Computed values

| Compound | Symmetry | Case | Method | Remark | ΔEf [eV] |
|---|---|---|---|---|---|
| Mg2YAg | Cmcm | neutral O interstitial, 32-atom cell, from the pure elements | DFT-PBEsol | - | -4.87 |
| ScTiSnN | P-3m1 | neutral point defect Vac_Sc, 32 atoms per supercell, pure elements as reference | hybrid DFT (HSE06) | doubtful: it includes the strain energy of another functional's geometry | 3.33 |
| YRh4CuGa2 | P4/mmm | neutral Y vacancy, 32-atom cell, from the pure elements | PET-OMat-S (machine-learned potential) | - | 3.46 |
| Fe2Ir9Rh | P4/mmm | neutral point defect Ir_Fe, 48 atoms per supercell, pure elements as reference | DFT-PBEsol | doubtful: the cell may not be fully relaxed | -0.18 |
| LaNiCu11 | P-1 | neutral point defect Vac_Cu (next to 9 Cu, 2 La and 1 Ni), 26 atoms per supercell, pure elements as reference | r2SCAN+rVV10 | - | 1.19 |
| inverse perovskite Ca3TlN | - | neutral point defect Ca_Tl, 40 atoms per supercell, pure elements as reference | rMS-RPBEl | doubtful: it includes the strain energy of another functional's geometry | 1.99 |
| La2GeMoO8 | I-4 | neutral Ge vacancy, 48-atom cell, from the pure elements | r2SCAN+rVV10 | - | 11.69 |
| Ca2InBi5 | I4/mmm | neutral point defect Ca_Bi (next to 6 Bi, 4 Ca and 2 In), 32 atoms per supercell, pure elements as reference | DFT (LDA) | doubtful: it includes the strain energy of another functional's geometry | -0.84 |
| CsCrTe2 | R-3m | neutral point defect Te_Cr, 28 atoms per supercell, pure elements as reference | PET-OMat-S (machine-learned potential) | - | 1.14 |
| TaNb15 | Cmmm | neutral point defect Ta_Nb (site 2 of 7), in the niobium-rich limit, using a cell of 32 atoms | DFT-PBEsol | doubtful: the reference from which the result counts may be unsound | 0.10 |
| Ta3Ru4Cu | Pmmm | neutral B interstitial, 32-atom cell, from the pure elements | hybrid DFT (HSE06) | doubtful: it includes the strain energy of another functional's geometry | 1.01 |
| TiAlN | I-4m2 | neutral point defect Vac_Al, 30 atoms per supercell, pure elements as reference | DFT (r2SCAN) | - | 0.82 |
| Hf4ZrS6Se4 | P3m1 | neutral Se vacancy (site 4 of 4), 45-atom cell, from the pure elements | r2SCAN+D3(BJ)-ATM | - | 3.94 |
| LaZnAl | Imm2 | neutral point defect Vac_La (site 1 of 2), 24 atoms per supercell, pure elements as reference | PET-MAD-S 1.6 (machine-learned potential) | - | 2.74 |
| Ba8AuAg3 | R-3m | neutral Ba vacancy (next to 3 Ag), 24-atom cell, from the pure elements | hybrid DFT (HSE06) | doubtful: it includes the strain energy of another functional's geometry | 1.04 |
| Ti3TaC | C2/m | neutral point defect Vac_Ta, 30 atoms per supercell, pure elements as reference | hybrid DFT (HSE06) | doubtful: it includes the strain energy of another functional's geometry | 2.86 |
| In4GaP5 | I-4 | neutral point defect H_i, 30 atoms per supercell, pure elements as reference | BEEF-vdW | doubtful: it includes the strain energy of another functional's geometry | 2.06 |
| Mg9In2Al | P4/mmm | neutral N interstitial, 48-atom cell, from the pure elements | r2SCAN+rVV10+SOC | doubtful: it includes the strain energy of another functional's geometry | -0.92 |
| OsCd2C6N6 | P-31m | neutral point defect Vac_Cd, 30 atoms per supercell, pure elements as reference | DFT (LDA) | doubtful: it includes the strain energy of another functional's geometry | 5.49 |
| TaNb6MoC4 | P3m1 | neutral point defect Nb_Mo, 48 atoms per supercell, pure elements as reference | SOGGA | doubtful: it includes the strain energy of another functional's geometry | -0.58 |
| Nb4AsP3 | Pm | neutral point defect Vac_P (site 3 of 6), 32 atoms per supercell, pure elements as reference | DFT-PBEsol | - | 4.44 |
| Zr2TiGe2 | P4/mbm | neutral point defect Vac_Ti, 30 atoms per supercell, pure elements as reference | WC | doubtful: it includes the strain energy of another functional's geometry | 2.63 |
| Cu2CdGeS2Te2 | Fmm2 | neutral S interstitial, 32-atom cell, from the pure elements | DFT-PBEsol | - | 1.03 |
| Ga6AlSn | P4/mmm | neutral point defect Ga_Sn, 32 atoms per supercell, pure elements as reference | PBEsol+D3(BJ) | doubtful: it includes the strain energy of another functional's geometry | 0.16 |
| Sc4CoPd2Zn | R-3m | neutral point defect O_i, 32 atoms per supercell, pure elements as reference | hybrid DFT (HSE06) | doubtful: it includes the strain energy of another functional's geometry | -3.41 |
| HgZnSe2 | Pmn21 | neutral point defect F_i, 32 atoms per supercell, pure elements as reference | DFT-PBEsol | - | -1.53 |
| TaNb2WC3 | R3m | neutral point defect W_Ta, 28 atoms per supercell, pure elements as reference | MS1 | doubtful: it includes the strain energy of another functional's geometry | 0.82 |
| Y3PBi2 | P-3m1 | neutral point defect P_Bi, 24 atoms per supercell, pure elements as reference | DFT (r2SCAN) | - | -1.06 |
| AgSn2TeSe3 | R-3m | neutral point defect Vac_Ag, 28 atoms per supercell, pure elements as reference | SCAN+rVV10 | doubtful: it includes the strain energy of another functional's geometry | -0.12 |
| Hf3Zr2C2N3 | I4mm | neutral point defect Vac_C (next to 5 Hf and 1 Zr), 50 atoms per supercell, pure elements as reference | DFT (r2SCAN) | - | 1.98 |
| In5AlAs2Sb4 | Pm | neutral Sb-on-In antisite (site 3 of 5), 24-atom cell, from the pure elements | PET-OMat-S (machine-learned potential) | - | 1.16 |
| Cd5ZnS2Te4 | Pm | neutral S vacancy (site 2 of 2), 24-atom cell, from the pure elements | PET-OMAD-S (machine-learned potential) | - | 2.51 |